compound, space group, case, functional, remark, result
CsRbLiSb, P21/m, -, DFT (r2SCAN), -, minimum optical phonon frequency ω_min at the Γ point (imaginary modes negative) 36.99 1/cm; mean high-frequency relative permittivity 5.552; zero-frequency electronic refractive index (directional average) 2.356
MgPtO₃, Cmcm, -, GAM, -, V/N 11 Å3/atom
Ni₄Al₃Ge, Im-3m, -, DFT (LDA), -, V/N 11 Å3/atom
TaWMoAs₃, R3, cell parameters taken from TaWMoP₃, hybrid DFT (HSE06), -, density of states N(E) averaged over approximately EF ± 0.2 eV 0.392 states/eV per atom
BaSe₂S, P-42₁m, [100] axis strained uniaxially by -1%, DFT (r2SCAN), -, minimum optical phonon frequency ω_min at the Γ point (imaginary modes negative) 63.63 1/cm
AlPS₂TeSe, P1, "(2,2) superlattice", hybrid DFT (HSE06), -, calculated bandgap energy 1.9 eV
MgZnO₂, R-3m, [0001] axis strained uniaxially by -0.8%, DFT (r2SCAN), -, strain-induced change in total energy 0.586 meV atom⁻¹; uniaxial normal stress (compression negative) -2.380 GPa
LaMn₂Ga₂, I4/mmm, -, MACE-MPA-0 (machine-learned potential), not the ground state, bulk modulus B 67 GPa
MoV₄, I4/m, -, DFT (r2SCAN), -, density of states N(E) averaged over approximately EF ± 0.2 eV 1.321 states/eV per atom
LaTiAu2Ga, I-4m2, -, PET-MAD-S 1.6 (machine-learned potential), -, minimum optical phonon frequency ω_min at the Γ point (imaginary modes negative) 64.98 1/cm
BaNi₂Si, R-3m, -, r²SCAN+rVV10, -, enthalpy of formation -0.4 eV per atom
Zr₄NiCo, I422, -, hybrid DFT (HSE06), -, minimum optical phonon frequency ω_min at the Γ point (imaginary modes negative) 87.20 1/cm
Ni₆AlSi, P4/mmm, -, MS-PBEl, -, enthalpy of formation -0.5 eV per atom
InYSn2, P4/mmm, -, DFT (r2SCAN), -, minimum optical phonon frequency ω_min at the Γ point (imaginary modes negative) 61.62 1/cm
MnPbSeTe, Pmn21, -, rSCAN, not the ground state, maximum local spin moment 4.424 Bohr magnetons
ScNi₄Zn, F-43m, -, DFT (r2SCAN), -, V/N 12 Å3/atom
Ag₃ZnIn₂, P4/mmm, cell parameters taken from Mg₃ZnIn₂, hybrid DFT (HSE06), -, density of states N(E) averaged over approximately EF ± 0.2 eV 0.288 states/eV per atom
ZrSeTe, C2/m, -, r²SCAN+rVV10, -, V/N 29 Å3/atom
InGaTe₂, P3m1, -, revTPSS, doubtful: it includes the strain energy of another functional's geometry, enthalpy of formation -0.3 eV per atom
In₃Al₂P₂Sb₃, R3m, [1-100] axis strained uniaxially by +1.5%, PET-OMat-S (machine-learned potential), -, minimum optical phonon frequency ω_min at the Γ point (imaginary modes negative) 25.47 1/cm
Zr₄FeNi, P4/mmm, -, r²SCAN+SOC, -, density of states N(E) averaged over approximately EF ± 0.2 eV 1.015 states/eV per atom; maximum local spin moment 1.788 Bohr magnetons; magnitude of the largest atomic orbital magnetic moment 0.029 Bohr magnetons
NbNi2Si2, I4/mmm, -, DFT (PBEsol), without LO-TO splitting, highest phonon wavenumber at q = 0 (without LO–TO splitting) 553 1/cm
Ga₂TaBiO₈, Cmmm, cell parameters taken from Ga₂TaSbO₈, DFT (r2SCAN), without LO-TO splitting, highest phonon wavenumber at q = 0 (without LO–TO splitting) 865 1/cm
Ta₅W₄, P-3m1, -, hybrid DFT (HSE06), -, V/N 17 Å3/atom